Computed values

gaseous Pd(EtCp)2 / r2SCAN-D4//PBE0-D3(BJ) (remark: a ground state's spin is unsure) / E(singlet) − E(triplet): -0.7 kJ mol⁻¹
SiO* → O* + Si* on O-precovered Mo(110) (10.7 O atoms/nm²), 1.12 nm² cell / harmonic transition-state theory on RPBE//rev-vdW-DF2 (remark: the layer has a lower arrangement that the search missed; the saddle has no imaginary mode on a rigid slab; the layer rearranges into a higher form than its reference, and a lower one may exist; any barrier to entering the layer is left out) / log10(reaction probability per collision from the gas) at 300 °C, site blocking by the layer ignored: 0.0
adsorbate-free W (110) facet, surface W atom (bonded to H and 10 W; level with the adsorbate-free surface's top heavy atom; one of 6 alike) beside reacted AsH3 (split into As (on W) and 3 × H (on W)), coverage 0.88 per nm² / r2SCAN on r2SCAN+rVV10 geometries (remark: other products may be lower) / net Bader charge of the tungsten atom in the ground state: 0.12 e / final-state Bader charge of W, including the core-hole charge: -0.47 e / range of initial-state W 4f7/2 core-level shifts among like atoms (max − min): 0.12 eV
SiCl3I(a) → SiCl2I(a) + Cl(a) on the (110) face of CsCl-prototype RuSi terminated by both Ru and Si / rev-vdW-DF2 (remark: not checked against measurements) / energy change of the surface reaction, each species adsorbed on its own: -1.19 eV
polar Pca2₁ phase of Hf0.5Zr0.5O2 with 6.25 cat.% Gd and compensating vacancies on 1.56% of O sites, clamped to the polar phase's (111) plane at -1% biaxial strain, in its own lowest orientation, one quasi-random Hf15Zr15Gd2O63 cell / DFT (LDA) (remark: not checked against measurements) / energy referenced to the polar Pca21 film: 0.0 meV per formula unit
the product complex of the gas-phase protolysis Ni(CH2CHCH2)Cp + HCl → NiCpCl + CH3CHCH2, singlet / ωB97M-V//ωB97X-D3(BJ) (remark: not checked against measurements) / enthalpy relative to the separated reactants at 298 K: -96.3 kJ mol⁻¹
O-precovered Ru(0001) (0.25 ML, hcp sites, 2×2), C atom (bonded to 3 H and Si; C-Si 1.89 Å; one of 2 alike) of intact adsorbed SiMe3(NHSiMe3), coverage 0.99 per nm² / PBEsol ΔSCF on r2SCAN+rVV10 geometries (remark: not checked against measurements) / core-level C 1s binding-energy shift (relative to C bonded to 3 H and Si in gaseous SiMe3(NHSiMe3), after adding the adsorbate-free surface's work function): -0.88 eV
In_Al substitutional defect at the 180° DW on (21-30) in wz-AlN, an IDB* with a kink every 2½ cells, whose step moves those kinks, charge 0, one defect per 82 Å² of wall / PBEsol on r2SCAN+rVV10 geometries (remark: not checked against measurements) / energy barrier for the domain wall to step through the defect in the easier direction: 0.884 eV / ΔE‡ of the domain-wall step through the defect, harder direction: 0.895 eV / overall DW propagation barrier across the defect site (easier direction): 1.177 eV / ΔE_barrier for the DW to pass the defect, overall, harder direction: 1.184 eV / energy barrier for moving the defect-free domain wall over the same wall area: 0.940 eV
trifluoroacetylacetone (enol) adsorbed on bare Rh(111), coverage 1.01 per nm², intact / r2SCAN+rVV10 / sum of the net atomic Bader charges over the adsorbate: -0.61 e / ΔΦ: -0.25 eV
F/β-Mo2N(001) (atomic adlayer, Mo/N-terminated substrate), 1.08 nm² cell / rev-vdW-DF2 (remark: not checked against measurements) / E_form per adsorbate (mean, 0.9 nm⁻², F2(g) reference): -4.15 eV / E_form per adsorbate (mean, 3.7 nm⁻², F2(g) reference): -4.13 eV / E_form per adsorbate (mean, 5.6 nm⁻², F2(g) reference): -4.11 eV / E_form per adsorbate (mean, 9.3 nm⁻², F2(g) reference): -3.92 eV / E_form per adsorbate (mean, 11.1 nm⁻², F2(g) reference): -3.89 eV / E_form per adsorbate (mean, 13.0 nm⁻², F2(g) reference): -3.66 eV
polar orthorhombic (Pca21) Hf0.5Zr0.5O2 with Ca on 3.12% of the cation sites and compensating vacancies on 1.56% of the O sites, (001) film at 0% biaxial strain, one quasi-random Zr16Hf15CaO63 cell, single domain, axis 1 the long one and 3 along the polarization as counted from fluorite / DFT-PBEsol (remark: not checked against measurements) / C11: 363 GPa / C22: 373 GPa / C33: 370 GPa / C23: 127 GPa / C13: 117 GPa / C12: 147 GPa
GaN (wurtzite), Zn content 25% and Nb content 12.5% of cation sites, stress-free, one quasi-random Ga30Zn12Nb6N48 cell, uniform polarization reversal through the layered hexagonal structure / DFT-PBEsol (remark: the same calculation in r2SCAN+rVV10 missed its lab check; real films switch at far lower fields) / E_c (intrinsic, max. path slope, forward): 23.2 MV/cm / intrinsic coercive field for backward switching, from the steepest slope of the energy path: 23.3 MV/cm
formation of [SbF5]²⁻ from [SbF4(H2O)]⁻ and F⁻ with loss of H2O in aqueous solution / DLPNO-CCSD(T)/CBS//B3LYP-D4 plus ωB97M-V/SMD solvation with no outer waters (remark: the same calculation in ωB97M-V/SMD missed its lab check; the method's mean absolute error on like measurements is 9.5 log units) / binding constant expressed as log10 K at 25 °C: 8.4
monoclinic HfO2 (space group P21/c), Cr on Hf's site, net spin 3 μB at charge -1 and 4 μB at charge -2 / HSE06 + one-dimensional multiphonon theory (remark: one vibration describes it poorly; other routes probably dominate; such values missed their lab check badly, and real capture can be far faster) / σ_n(T = 300 K) for direct multiphonon capture of an electron at a defect of charge -1: 9.4e-18 cm² / σ_n(T = 150 K) for direct multiphonon capture of an electron at a defect of charge -1: 2.5e-18 cm² / σ_n(T = 450 K) for direct multiphonon capture of an electron at a defect of charge -1: 1.6e-17 cm² / nonradiative electron capture coefficient at 300 K, direct multiphonon emission, for a center initially in charge state -1: 8.8e-11 cm³/s / E_σ for electron capture near 300 K, initial charge state q = -1: 0.04 eV
surface V_Al on NiAl(211) (CsCl prototype, Al/Ni termination), ideal cut / DFT-r2SCAN (remark: not checked against measurements) / effective formation energy for the stoichiometric composition of the bulk at 300 °C, relative to that bulk: 0.67 eV
amorphous In-Ga-Zn oxide (In:Ga:Zn = 3:2:1), Ga atom (neighbours O at 1.86, 1.89, 1.91 and 2.04 Å; H at 1.81 Å; nearest metal In at 3.04 Å; 1.81 Å from the defect) at interstitial H (charge -1; as H on metal; nearest metals Ga at 1.8 Å, In at 2.0 Å, Zn at 2.4 Å, In at 2.5 Å and Ga at 2.8 Å) / DFT-r2SCAN (remark: such values missed their lab check; a learned potential made the glass; usually not the lowest form at this charge; includes a lasting rearrangement of the glass) / nuclear quadrupole coupling constant C_Q of ⁷¹Ga: 18.2 MHz / electric field gradient asymmetry parameter: 0.35
amorphous In-Zn-O with In:Zn = 1:2, O atom (bonded to 1 In and 2 Zn at 1.95 to 2.05 Å), defect-free, quenched sample 2 / HSE06 on r2SCAN geometries (remark: such values missed their lab check; a learned potential made the glass) / ¹⁷O quadrupolar coupling constant C_Q: 2.54 MHz
bare TiN(100) surface, Si atom (bonded to 3 H and N, and to N of the surface) of intact adsorbed trisilylamine, coverage 0.86 per nm² / PBEsol ΔSCF on r2SCAN+rVV10 geometries (remark: its lab check passed, but had no case like this; at best metastable, as a reacted form is lower) / Si 2p3/2 XPS peak position on a Fermi-referenced binding-energy scale calibrated with one measured line: 101.62 eV
4H-SiC (space group P6₃mc) in which Te replaces 2.08% of the C atoms (1.0×10²¹ cm⁻³), periodic array of neutral dopants, site beside 4 Si (hexagonal), at the undoped r2SCAN lattice, site symmetry m, no spin-orbit coupling / HSE06 on r2SCAN geometries (remark: not checked against measurements; another form is close in energy, and other methods may prefer it) / calculated centre of gravity of the impurity band in the band gap above the top of the valence band: 2.16 eV / calculated lower edge of the impurity band (IB) in the bandgap relative to E_V: 1.74 eV / calculated upper edge of the in-gap impurity band relative to the VBM: 2.27 eV / filling fraction of the dopant-induced band in the gap: 100 % / Te site-projected character of the impurity band (IB) within the bandgap: 6 % / proportion of the impurity-induced gap states on the tellurium atom's nearest neighbours: 25 %
reaction Al(acac)(CH3)* → Al(acac)* + CH3* on Al/Co-terminated CoAl(110), acac: acetylacetonate / rev-vdW-DF2 / r(Al···C) of the scissile bond in the transition structure: 2.37 Å / magnitude of the imaginary vibrational wavenumber at the saddle point, slab kept rigid: 85 1/cm / Q_ads^TS (Bader, net): 0.60 e / ZPVE correction to the forward barrier height: 0.02 eV
F_i in a supercell of m-ZrO2(010) between TiN(001) electrode slabs with an added 5.5 O per nm², 2.1 Å from the electrode's outer plane at interface 1, 9.2×10¹³ per cm² / LAK (remark: one site in one model; includes a wider rearrangement of the stack; not checked against measurements) / formation energy at the metal gate Fermi level, chemical potential from F2 molecules: -3.08 eV
gas-phase dissociation ZrCp⁺ → Zr⁺ + Cp / ωB97M-V//ωB97X-D3(BJ) (remark: not checked against measurements; an atom's spin-orbit lowering may be too small) / 0 K dissociation energy: 5.20 eV
reaction of H3O⁺(aq) with the SiO2 model cluster Si(OH)3-OSiH3 that hydrolyzes the Si–O bond, no further explicit waters, etchant at 1 mol/L, associative path / r2SCAN-D4/SMD//B3LYP-D4 (remark: this method missed its lab check; with so few waters the separated reactants lie too high, so the etchant seems too reactive) / Gibbs free energy of activation ΔG‡ at 25 °C for the greatest climb from the reactants or any previously reached minimum: 81.7 kJ mol⁻¹ / common logarithm of the transition-state theory (TST) rate per bond per second in 1 molar etchant at 25 °C: -1.5
antipolar orthorhombic (Pbca) HfO2 with Sc on 12.5% of the cation sites and F on 6.25% of the anion sites, stress-free, one quasi-random Hf28Sc4O60F4 cell / HSE06 on r2SCAN+rVV10 geometries (remark: not checked against measurements) / highest occupied energy level vs. that of the polar Pca2_1 polymorph, aligned on the anions: -0.10 eV / ΔE_CBM vs polar Pca21 phase (anion alignment): -0.15 eV
adsorbate-free Ir (111) facet, C atom (in CH3In; bonded to 3 H and In) of reacted InMe3 (split into CH3In (on Ir) and 2 × CH3 (on Ir)), coverage 0.98 per nm² / r2SCAN ΔSCF on r2SCAN+rVV10 geometries (remark: not checked against measurements; other products may be lower; a charge-transfer final state, so the main line may lie higher) / E_B(C 1s) + Φ(adsorbate-free surface) − E_B(C 1s, C bonded to 3 H and In in gas-phase InMe3): -0.16 eV / final-state (screening) part of the C 1s shift (relative to C bonded to 3 H and In in gaseous InMe3, after adding the adsorbate-free surface's work function): -2.02 eV
gas-phase ligand-exchange reaction WCl6 + SiH(CH3)3 → WHCl5 + SiCl(CH3)3 / r2SCAN-D4//ωB97X-D3(BJ) (remark: not checked against measurements; part of the path wasn't followed, so the barrier may be higher) / activation enthalpy at 298 K relative to the separated reactants on the singlet surface: 67.5 kJ mol⁻¹
C14 Be2Re, (10-11) top surface, current in that plane and perpendicular to [-12-10], single crystal with fully diffuse surfaces / r2SCAN + a Boltzmann size-effect model (remark: not checked against measurements; its bulk resistivity comes from a calculation that missed its lab check) / thin-film resistivity at 295 K and 5 nm thickness: 20.8 μΩ-cm / thin-film resistivity at 295 K and 10 nm thickness: 16.9 μΩ-cm / thin-film resistivity at 295 K and 20 nm thickness: 14.8 μΩ-cm
bare RuAl(110) surface, surface Ru atom (bonded to 6 Al and 4 Ru, and to O of the adsorbate; 0.1 Å above the adsorbate-free surface's top heavy atom) beside intact adsorbed SiMe3(OMe), coverage 1.00 per nm² / PBEsol ΔSCF on r2SCAN+rVV10 geometries (remark: its lab check passed, but had no case like this; its calibration, in a metal, may not carry over; at best metastable, as a reacted form is lower) / Ru 3d5/2 XPS peak position on a Fermi-referenced binding-energy scale calibrated with one measured line: 278.77 eV
Al0.75Sc0.25N (wurtzite), Ca content 8.33% and Ti content 8.33% of cation sites, stress-free, one quasi-random Al28Sc12Ti4Ca4N48 cell / DFT (LDA) (remark: the same calculation in r2SCAN+rVV10 missed its lab check) / in-plane optical dielectric constant (perpendicular to c): 5.72 / extraordinary component of the high-frequency dielectric tensor, E ∥ c: 6.06
diamond (111) (H-terminated apart from the reacting site), reaction C2H4(g) → C2H4* (addition to dangling bonds; one C atom bonds to the bare site) at a bare C atom, a neighbouring C bears H, 0.88 nm² cell / r2SCAN+rVV10 / zero-point energy correction to the activation energy from the adsorbed state: -0.01 eV / zero-point correction to E_TS, with the separated reactants as the zero of energy: 0.02 eV / zero-point vibrational energy (ZPVE) correction to the adsorption energy of the reactant before it reacts: 0.03 eV / zero-point energy correction to the reaction energy from the separated reactants to the product: 0.08 eV
an isolated pair of neutral Kr and Cs atoms, lowest electronic state found, head-on collision, by centre-of-mass energy / scalar-relativistic ωB97M-V (remark: not checked against measurements) / distance of closest approach r_0 at E = 1000 eV: 0.698 Å / distance of closest approach r_0 at E = 3000 eV: 0.4891 Å
Cu_Ta defect at a depth of 3.7 Å in N-terminated ε-TaN(10-11) / rev-vdW-DF2 (remark: this method missed its lab check on pure metals) / ΔE_sub (Cu from Cu(s), Ta to Ta(s)): 4.50 eV